Simulation summary

1. ScIn3C3 (P-6m2), (11-20) facet, film 5.7 angstroms in thickness: DFT (PBEsol) electron work function 4.49 eV
2. CoNiSi4 (P4/mmm), (101) surface, 9.2 Å film: DFT (PBEsol) electron work function 5.07 eV